First-principles data

formula	method	work of separation (WoS) [J/m²]	shortest nearest-neighbour distance across the interface [Å]	interface dipole Δ [eV]
orthorhombic Sr3Sn2O7(100)/defect chalcopyrite ZnIn2Se4(100)	r2SCAN+rVV10	0.328	2.81	-0.970